With r²SCAN, we obtain for Sr₂NiRh₄As₃ (space group P4̄m2, tetragonal) (remark: metallic, and in good metals electrons carry most of the heat) a bulk over shear modulus of 2.72, a longitudinal sound speed of 4.85 km/s, a transverse sound speed of 2.41 km/s, a mean sound speed of 2.70 km/s, a Debye temperature of 306 K and a minimum lattice thermal conductivity of 0.78 W/(m K).